Calculated properties

Formula & Functional & Density of states N(E) averaged over approximately E$_F$ ± 0.4 eV [states/eV per atom] \\
\hline
hexagonal tungsten carbide & TPSS & 0.161 \\